First-principles data

- AgNiF4 (Cmmm, no. 65): SevenNet-0 (machine-learned potential) lowest optical phonon at the zone centre (negative if imaginary) 51.45 cm⁻¹
- B2 MgAg (Pm-3m, no. 221), biaxially strained by +1.5% in the (111) plane: EAM (force field) lowest optical phonon at the zone centre (negative if imaginary) 217.8 cm⁻¹
- WS3 (tungsten trisulphide) (Pm-3m, no. 221), biaxially strained by -2.4% in the (111) plane: GFN1-xTB (tight binding) lowest optical phonon at the zone centre (negative if imaginary) 79.01 cm⁻¹
- alpha-Zr (P63/mmc), +2% uniaxial strain along [11-20], other dimensions held: EAM (force field) lowest optical phonon at the zone centre (negative if imaginary) 89.60 cm⁻¹
- ordered Hf0.25Zr0.75S2 (I-42m, no. 121): DFT (PBE) lowest optical phonon at the zone centre (negative if imaginary) -56.86 cm⁻¹
- TaSbO5 (Cmcm): PET-OMat-S (machine-learned potential) lowest optical phonon at the zone centre (negative if imaginary) -144.6 cm⁻¹
- ordered Si0.5Sn0.5 (Pmma, no. 51): MACE-MPA-0 (machine-learned potential) lowest optical phonon at the zone centre (negative if imaginary) 67.86 cm⁻¹
- hexagonal zinc(II) sulfide, +2.25% [0001] uniaxial strain: PET-OMat-S+D3(BJ) (machine-learned potential) lowest optical phonon at the zone centre (negative if imaginary) 72.01 cm⁻¹
- TiMoRe2 (Fm-3m), on the lattice of TiMoMn2: PET-OMat-S (machine-learned potential) lowest optical phonon at the zone centre (negative if imaginary) 219.8 cm⁻¹
- alpha-moly disilicide: PET-OMat-S (machine-learned potential) lowest optical phonon at the zone centre (negative if imaginary) 268.2 cm⁻¹
- caesium silver indium chloride double perovskite (Fm-3m, no. 225), -2% [111] uniaxial strain: DFT (PBEsol) lowest optical phonon at the zone centre (negative if imaginary) 26.78 cm⁻¹
- Ca2TiSnO6 (P4/mmm, no. 123): PET-OMat-S (machine-learned potential) lowest optical phonon at the zone centre (negative if imaginary) -170.1 cm⁻¹